[rSCAN] AuAgCaGeS₂Se₂ [C2] (remark: doubtful: it includes the strain energy of another functional's geometry): mixing energy relative to CaAu₂GeS₂Se₂ and CaAg₂GeS₂Se₂ in the C2 structure = 6.787 meV/atom